Task: estimate the DFT (r2SCAN) result for ordered Mg0.5Hg0.5O in C2/c, No. 15.
Answer: formation energy from the elements -1.6 eV atom⁻¹

Q: What does PET-OMat-S (machine-learned potential) give for Ti3PbB in Pm-3m (on the lattice of Ti3GaB) (remark: without LO-TO splitting)?
A: The ω_max(Γ) is 720 1/cm.

Task: estimate the DFT (LDA) result for diamond (carbon) (-1.2% uniaxial deformation along [111]).
Answer: total energy per atom referenced to zero strain 4.065 meV per atom and σ_uniaxial (tensile > 0) -15.63 GPa

Q: What does DFT (r2SCAN) give for ScIn3Bi2O4 in Amm2?
A: The V/N is 19 Å³ per atom.

Q: What does PBE0 give for sodium oxide in P-3m1, No. 164?
A: The calculated band gap Eg is 2.5 eV.

Task: estimate the PBEsol+DMFT result for Rh2PdZn3 in P4/mmm (at 12 GPa).
Answer: calculated band gap Eg 0.0 eV

Q: What does LAK give for hexagonal FeGe in P6/mmm (-3% biaxial strain in the (10-10) plane)?
A: The magnetic moment per atom is 1.1 μ_B/atom.
Experimentally, unstrained FeGe (B20, P213) has a saturation moment per atom of 0.5 μB (bulk, field-saturated helimagnet).

Task: estimate the DFT-PBEsol result for CdPbS2 in R-3m, No. 166 (remark: without LO-TO splitting).
Answer: ω_max(Γ) 251 1/cm